Calculated properties

* AuAl (space group P21/m), randomly placed Au vacancies, 6.0 per 100 lattice sites, or 12% of the Au sites, atoms at rest, averaged over directions: PBEsol + Kubo-Greenwood (remark: not checked against measurements; the perfect host distorts too; a cell changed shape, which a film might not allow) residual electrical resistivity 37.0 μΩ cm, concentration-normalised residual resistivity of the defects 6.2 μΩ cm per % of sites